When Zn solute in Ni$_2$Si (dinickel silicide) (Pnma) (rich limits set by the pure elements or spontaneous vacancies, ignoring other compounds) is calculated with PBEsol on r2SCAN geometries (remark: the same calculation in r2SCAN missed its lab check), the equilibrium activation energy Q for diffusion via Ni vacancies in the Ni-rich limit, measured from its lowest-energy site is 4.51 eV and the activation energy for Ni-vacancy-mediated diffusion at equilibrium under Si-rich conditions, referenced to the most stable site is 1.45 eV.
We ran optB86b-vdW on r2SCAN geometries on Rh solute in NiSi (nickel monosilicide) (Pnma) (rich limits set by the pure elements or spontaneous vacancies, ignoring other compounds) (remark: the same calculation in r2SCAN missed its lab check) and found that its equilibrium activation energy Q for diffusion via Ni vacancies in the Ni-rich limit, measured from its lowest-energy site is 4.36 eV and its activation energy for Ni-vacancy-mediated diffusion at equilibrium under Si-rich conditions, referenced to the most stable site is 3.38 eV.
When Mn solute in Ni$_2$Al$_3$ (P$\bar{3}$m1) (rich limits set by the pure elements or spontaneous vacancies, ignoring other compounds) is calculated with PBEsol on r2SCAN geometries (remark: the same calculation in r2SCAN missed its lab check; this route is in doubt), the equilibrium activation energy Q for diffusion via Ni vacancies in the Ni-rich limit, measured from its lowest-energy site is 5.67 eV, the activation energy for Al-vacancy-mediated diffusion at equilibrium under Ni-rich conditions, referenced to the most stable site is 2.79 eV, the activation energy for Ni-vacancy-mediated diffusion at equilibrium under Al-rich conditions, referenced to the most stable site is 2.80 eV and the equilibrium activation energy Q for diffusion via Al vacancies in the Al-rich limit, measured from its lowest-energy site is 5.10 eV.
When dissolved Cr in Ni3Si (Pm-3m) (rich limits set by the pure elements or spontaneous vacancies, ignoring other compounds) is calculated with RPBE on r2SCAN geometries (remark: the same calculation in r2SCAN missed its lab check; this route is in doubt), the equilibrium activation energy Q for diffusion via Ni vacancies in the Ni-rich limit, measured from its lowest-energy site is 2.76 eV and the activation energy for Ni-vacancy-mediated diffusion at equilibrium under Si-rich conditions, referenced to the most stable site is 1.72 eV.